{"formula": "ZnIn2Se4", "sg": "P3m1", "case": "sheet, 1 layer", "xc": "rVV10", "formation energy [eV atom⁻¹]": -0.43}
{"formula": "KTlS", "sg": "P2_1/m", "case": "(1 0 0) facet, 11.1 Å film", "xc": "DFT-HSE06", "ionization potential [eV]": 3.77}